With rMS-RPBEl, we obtain for tetragonal La₂Pd₃CuGa₄ in P4̄m2 (remark: doubtful: it includes the strain energy of another functional's geometry) a ΔE_f of -0.8 eV/atom.
With r2SCAN+rVV10, we obtain for Sn3Se4 in P21/c a ΔE_f of -0.4 eV/atom.
Calculations on rhombohedral Cs₃Rb₂AuSbP in R3m with r2SCAN meta-GGA yield a ΔE_f of -0.5 eV/atom.
Calculations on Li2SiS2Se in Imm2 with HSE06 hybrid DFT (remark: doubtful: it includes the strain energy of another functional's geometry) yield a ΔE_f of -1.1 eV/atom.
Calculations on cubic TiTaWCo in F4̄3m with HSE06 hybrid DFT yield a ΔE_f of 0.0 eV/atom.
With r2SCAN meta-GGA, we obtain for Sr4Mg4SnSb3 in Pm a ΔE_f of -0.8 eV/atom.
With PET-OMat-S (machine-learned potential), we obtain for tetragonal PtPd₂Ga in P4/mmm a ΔE_f of -0.5 eV/atom.
With r2SCAN meta-GGA, we obtain for cubic ScAgZnAl in F4̄3m a ΔE_f of -0.3 eV/atom.
Calculations on rhombohedral Fe₆InSi in R3̄m (FM spin arrangement) with r2SCAN meta-GGA (remark: doubtful: it includes the strain energy of another functional's geometry) yield a ΔE_f of 0.0 eV/atom.
Calculations on NbCo2Pb in Fm-3m with r2SCAN meta-GGA yield a ΔE_f of 0.2 eV/atom.
With SCAN, we obtain for rhombohedral Mg₂AgO₆Br in R3 (remark: doubtful: it includes the strain energy of another functional's geometry) a ΔE_f of -1.0 eV/atom.
Calculations on TiAu6Ag in C2/m with SevenNet-l3i5 (machine-learned potential) yield a ΔE_f of -0.2 eV/atom.
With r2SCAN meta-GGA, we obtain for tetragonal Pb₂ZnOsO₆ in I4/m a ΔE_f of -1.3 eV/atom.
Calculations on tetragonal KAgGaBO₄ in I4̄ with RPA@r2SCAN yield a ΔE_f of -1.8 eV/atom.
Calculations on tetragonal PbZn₄S₃Te₂ in I4/mmm with MACE-MPA-0 (machine-learned potential) yield a ΔE_f of -0.3 eV/atom.
With r2SCAN+D3(BJ), we obtain for orthorhombic Ti₂N₂BrI in Pmm2 a ΔE_f of -1.6 eV/atom.